Within DFT (r2SCAN), AlBO3 (I-4m2) is found to have an electronic permittivity by r2SCAN of 3.12.
orthorhombic CaGe2O5 was studied in DFT (r2SCAN), where its electronic permittivity by r2SCAN equals 3.66.